First-principles data

Formula & System & Method & Remark & Result \\
\hline
clean W(110) & ordered monolayer of the phosphonic acid C11H25O4P (R-PO(OH)2 → RPO3H* + ½ H2, R = 11-hydroxyundecyl), 1-molecule cell, 3.54 molecules/nm² & rev-vdW-DF2 & - & number of gauche defects in the chains 0 per cell; mean number of surface anchoring bonds 2 per molecule; average O(molecule)–W(surface) bond distance 2.14 Å \\
bare rutile TiO2(110) & ordered monolayer of the thiol C8H18S (R-SH → RS* + H*, R = octyl, H* on a surface anion), 1-molecule cell, 2.61 molecules/nm² & rev-vdW-DF2 & sensitive to the slab's thickness & number of gauche defects in the chains 0 per cell; mean number of surface anchoring bonds 1 per molecule; adsorbate–surface S–Ti bond length 2.41 Å \\
clean Co(0001) & ordered monolayer of the phosphonic acid C4H11O3P (R-PO(OH)2 → RPO3* + H2, R = butyl), 1-molecule cell, 3.17 molecules/nm² & rev-vdW-DF2 & - & number of gauche defects in the chains 0 per cell; mean number of surface anchoring bonds 6 per molecule; average O(molecule)–Co(surface) bond distance 2.14 Å \\
bare Au(111) & ordered monolayer of the thiol C8H18S (R-SH → RS* + ½ H2, R = octyl), 4.58 molecules per nm², 1 per cell & rev-vdW-DF2 & without the metal adatoms that real thiolates bind; without the herringbone reconstruction & number of gauche defects in the chains 0 per cell; mean number of surface anchoring bonds 2 per molecule; average S(molecule)–Au(surface) bond distance 2.49 Å \\